Compound	Space group	System	lab value	Method	Cohesive energy [eV per atom]
Nb5Ga3	I4/mcm	-	-	r²SCAN	5.48
Pb5Ge3O11	P3	-	-	r²SCAN	4.57
Cs2Hg6S7	P42nm	-	-	r²SCAN	2.18
LiOH	P4/nmm	structure from r2SCAN with the rVV10 vdW correction	cohesive energy 266.48 kcal/mol (single crystal, atomization enthalpy at 298.15 K)	RPA	3.74
hexagonal Laves phase TaFe2	-	-	-	r2SCAN+rVV10	6.15
delta-CsPbI3	Pnma	-	-	r²SCAN	2.66
TlAgSe2	P-31m	-	-	r2SCAN+rVV10	2.66
CsGdCdSe3	Cmcm	-	-	r2SCAN+rVV10	4.01
malayaite (CaSnSiO5)	-	-	-	r2SCAN+rVV10	5.91
wadeite-type K2Si4O9	-	at the r²SCAN equilibrium geometry	-	diffusion Monte Carlo	5.93
Li2WO3(TeO3)	P2_1/c	-	-	r2SCAN+rVV10	5.17
CuNb3O8	P21/c	-	-	r²SCAN	6.40
SbSeI	Pnma	-	-	r2SCAN+rVV10	2.68
FeB-type YNi	Pnma	at the r²SCAN equilibrium geometry	-	RPA	4.70
3R-ZrCl2	R3m	structure from r2SCAN with the rVV10 vdW correction	-	AFQMC	4.91
B6P	R-3m	-	-	r²SCAN	6.09